Simulation summary

Within r2SCAN+rVV10, Ag2 cluster on Ir(111) (best structure from the search, no reaction with the substrate) (remark: this method missed its lab check) is found to have an E_b/n relative to isolated adatoms (positive = attractive) of 0.05 eV, a reaction energy for cluster(N) → cluster(N−1) + isolated adatom, all adsorbed of 0.09 eV, a formation energy per atom relative to the bulk metal of 0.17 eV and a binding energy per atom relative to free atoms (positive = bound) of 3.01 eV. Within PBEsol, Rh_4 cluster on monolayer MoTe2 (best structure from the search, no reaction with the substrate) (remark: the same calculation in r2SCAN+rVV10 missed its lab check; the flat form isn't level) is found to have an E_b/n relative to isolated adatoms (positive = attractive) of 0.65 eV, a formation energy per atom relative to the bulk metal of 2.10 eV, a binding energy per atom relative to free atoms (positive = bound) of 4.58 eV and a dissociation energy into adsorbed 2-atom and 2-atom clusters of -0.35 eV. Mg2 cluster on W(110) (best structure from the search, no reaction with the substrate) was studied in RPBE (remark: the same calculation in r2SCAN+rVV10 missed its lab check), where its E_b/n relative to isolated adatoms (positive = attractive) equals 0.03 eV, its reaction energy for cluster(N) → cluster(N−1) + isolated adatom, all adsorbed equals 0.07 eV, its formation energy per atom relative to the bulk metal equals -0.46 eV and its binding energy per atom relative to free atoms (positive = bound) equals 1.80 eV. Within rev-vdW-DF2, a 4-atom W cluster on bare β-Si3N4(0001) (lowest form found, unreacted with the surface) (remark: the same calculation in r2SCAN+rVV10 missed its lab check; the surface is metastable, as it has a lower form) is found to have an E_b/n relative to isolated adatoms (positive = attractive) of 0.12 eV, a reaction energy for cluster(N) → cluster(N−1) + isolated adatom, all adsorbed of -0.23 eV, a formation energy per atom relative to the bulk metal of 1.55 eV and a binding energy per atom relative to free atoms (positive = bound) of 7.18 eV.